First-principles data

compound  symmetry  theory  heat of formation [eV/atom]
InGa3Al2P6  P3m1  PET-OMat-S (machine-learned potential)  -0.44